First-principles data

Calculations on RhGeS3 (C2/m, monoclinic) with HSE06 yield a computed monolayer band gap of 1.38 eV. Calculations on BiScCl6 (C2, monoclinic) with HSE06 yield a computed monolayer band gap of 5.06 eV. With r²SCAN+rVV10, we obtain for Co3PdSe8 (C2/m) a computed monolayer band gap of 0.00 eV. With HSE06, we obtain for Ca2IBr3 (P-3m1, trigonal) a computed monolayer band gap of 5.65 eV.